First-principles data

copper tin antimonide Cu2SnSb (P-6m2), at the lattice parameters of Ni2SnSb by vdW-DF2 => mean density of states in a window of roughly ±0.2 eV centred on E_F 0.374 states/eV per atom
high-pressure clinoenstatite (magnesium metasilicate) (C2/c), (100) in-plane biaxial strain of +2% by PET-MAD-S 1.6 (machine-learned potential) => strain energy 5.563 meV atom⁻¹, mean biaxial stress (tension positive) 3.957 GPa
HfZrCu2Ga2 (P-6m2), P-6m2 order with 25% unlike pairs by r²SCAN (remark: doubtful: the cells may differ in a second way, such as a distortion that only some of them made, so their differences needn't come from the stated change) => energy difference ΔE with respect to the P-6m2 arrangement having 50% dissimilar-atom pairs -13.02 meV atom⁻¹
intermetallic ScRhGaAl4 (P4/mmm) by MS0 => E_form -0.7 eV/atom
Ba4TiSn2RuO12 (R-3m) by MACE-MPA-0+D3(BJ) (machine-learned potential) => lowest zone-center optical phonon frequency (negative if imaginary) -35.58 cm^-1
calcium zinc oxide CaZn2O3 (Immm) by HSE06 => calculated minimum direct band gap 3.608 eV, directional harmonic mean hole mass ⟨1/m_h*⟩⁻¹ 1.085 m_e, shear modulus (VRH average) 55.37 GPa, E_Hill 146.2 GPa, ν_H 0.320, longitudinal sound speed in the polycrystalline material 6.318 km/s
4Hb-tantalum diselenide by MS0 => mean density of states in a window of roughly ±0.4 eV centred on E_F 0.532 states/eV per atom
intermetallic MnPd8 (I4/mmm), ferromagnetic (101) sheets with alternating magnetization by HSE06 => net spin moment 0.3 μ_B/atom